DFT results

With hybrid DFT (HSE06), we obtain for triclinic C30H40FeN2S6 (P-1, #2) a theoretical band-gap energy of 0.81 eV.